{"formula": "Li2NbBiO6", "sg": "R-3", "xc": "PBE", "remark": "doubtful: it includes the strain energy of another functional's geometry", "ΔH_f [eV per atom]": -1.81}
{"formula": "WMoSe4", "sg": "Pm", "case": "sheet, 1 layer", "xc": "SevenNet-0+D3(BJ) (machine-learned potential)", "ΔH_f [eV per atom]": -0.59}
{"formula": "WMoS2Te2", "sg": "Cm", "case": "sheet, 1 layer", "xc": "r²SCAN+rVV10", "remark": "doubtful: it includes the strain energy of another functional's geometry", "ΔH_f [eV per atom]": -0.52}
{"formula": "HfTe2", "sg": "P-3m1", "case": "2D form, 1 layer thick", "xc": "MACE-MPA-0 (machine-learned potential)", "remark": "doubtful: it includes the strain energy of another functional's geometry", "ΔH_f [eV per atom]": -0.84}
{"formula": "ordered ZnSe0.2Te0.8", "sg": "R3m", "xc": "r²SCAN+D3(BJ)", "remark": "doubtful: it includes the strain energy of another functional's geometry", "ΔH_f [eV per atom]": -0.57}
{"formula": "Sn4SrBa3O8", "sg": "P1", "xc": "SevenNet-l3i5+D3(BJ) (machine-learned potential)", "ΔH_f [eV per atom]": -2.10}
{"formula": "Ag3CsS2", "sg": "C2/m", "xc": "LDA", "remark": "doubtful: it includes the strain energy of another functional's geometry", "ΔH_f [eV per atom]": -0.51}
{"formula": "Cd3S2Te", "sg": "C2/m", "xc": "PBEsol", "ΔH_f [eV per atom]": -0.41}
{"formula": "PtPdBr2Cl2", "case": "2D form", "xc": "r²SCAN+D3(BJ)-ATM+SOC", "remark": "doubtful: it includes the strain energy of another functional's geometry", "ΔH_f [eV per atom]": -0.48}
{"formula": "MgNSe3", "sg": "R-3", "case": "2D form, 1 layer thick", "xc": "PET-OMat-S (machine-learned potential)", "remark": "doubtful: it includes the strain energy of another functional's geometry", "ΔH_f [eV per atom]": 0.04}
{"formula": "AgMo", "sg": "P21/m", "xc": "PET-OMat-S (machine-learned potential)", "ΔH_f [eV per atom]": 0.40}
{"formula": "SnZn2SiN4", "sg": "Pc", "xc": "PBE+D3(BJ)", "ΔH_f [eV per atom]": -0.44}
{"formula": "ordered PbS0.5Te0.5", "sg": "P3m1", "xc": "MACE-MPA-0 (machine-learned potential)", "ΔH_f [eV per atom]": -0.43}
{"formula": "tetragonal LaC2", "measured": "formation enthalpy -17 kcal/mol (298 K)", "xc": "r2SCAN", "remark": "doubtful: it includes the strain energy of another functional's geometry", "ΔH_f [eV per atom]": -0.41}
{"formula": "Mn3Ge", "sg": "P63/mmc", "xc": "PBEsol", "ΔH_f [eV per atom]": -0.10}
{"formula": "ordered FeS0.5Se0.5", "sg": "P21/m", "xc": "PET-OMat-S (machine-learned potential)", "remark": "doubtful: it includes the strain energy of another functional's geometry", "ΔH_f [eV per atom]": -0.40}
{"formula": "In3SbP2", "sg": "I-4m2", "xc": "r2SCAN", "ΔH_f [eV per atom]": -0.27}
{"formula": "SnPS3", "sg": "R-3", "xc": "PBE+D2", "remark": "doubtful: it includes the strain energy of another functional's geometry", "ΔH_f [eV per atom]": -0.40}
{"formula": "Cu3TaSe3S", "sg": "R3m", "xc": "rev-vdW-DF2", "remark": "doubtful: it includes the strain energy of another functional's geometry", "ΔH_f [eV per atom]": -0.54}
{"formula": "Li4NCl", "sg": "R-3m", "xc": "r2SCAN", "remark": "doubtful: it includes the strain energy of another functional's geometry", "ΔH_f [eV per atom]": -1.02}
{"formula": "AlInSc3N5", "sg": "I4mm", "xc": "PET-OMat-S (machine-learned potential)", "ΔH_f [eV per atom]": -1.28}
{"formula": "BaPSe3", "sg": "P21/c", "xc": "PBE", "ΔH_f [eV per atom]": -1.03}
{"formula": "Ga2InPAs2", "sg": "I-4m2", "xc": "PBEsol", "ΔH_f [eV per atom]": -0.27}
{"formula": "ordered Ge1.5Si1.5N4", "sg": "R-3m", "xc": "PBE+D3(BJ)", "remark": "doubtful: it includes the strain energy of another functional's geometry", "ΔH_f [eV per atom]": -0.61}
{"formula": "Sc4AlInN6", "sg": "Cmmm", "xc": "r2SCAN", "ΔH_f [eV per atom]": -1.59}
{"formula": "TiMoTe4", "sg": "Pmn21", "case": "sheet, 1 layer", "xc": "r²SCAN+rVV10", "remark": "doubtful: it includes the strain energy of another functional's geometry", "ΔH_f [eV per atom]": -0.34}
{"formula": "PbO", "sg": "Pmn21", "case": "2D form, 1 layer thick", "xc": "r²SCAN+D3(BJ)", "remark": "doubtful: it includes the strain energy of another functional's geometry", "ΔH_f [eV per atom]": -1.24}
{"formula": "α-Li3N", "measured": "formation enthalpy -164 kJ/mol", "xc": "PET-MAD-S 1.6 (machine-learned potential)", "ΔH_f [eV per atom]": -0.46}
{"formula": "GaIn2AlPAs3", "sg": "Pm", "xc": "RPBE+D3", "remark": "doubtful: it includes the strain energy of another functional's geometry", "ΔH_f [eV per atom]": -0.34}
{"formula": "Al5GaSb2As4", "sg": "Pmm2", "xc": "r2SCAN", "ΔH_f [eV per atom]": -0.47}
{"formula": "Pt4TeSSe6", "sg": "Pm", "xc": "PBE+D3(BJ)", "ΔH_f [eV per atom]": -0.38}
{"formula": "OsMg2H6", "sg": "Fm-3m", "xc": "SevenNet-0+D3(BJ) (machine-learned potential)", "ΔH_f [eV per atom]": -0.43}